Crystal	System	Method	Remark	E_form(q = +2) [eV]
O-vacancy defect near the interface between HfO2 and Ge(001)	4.6 Å into the amorphous HfO2 from interface 1, the upper (001) face of Ge against HfO2, at a site bonded to 3 Hf, Fermi level at the VBM of Ge, against O2 molecules	DFT (r2SCAN)	one site in one model; includes a wider rearrangement of the stack; a lower structure may be missing; not checked against measurements	1.79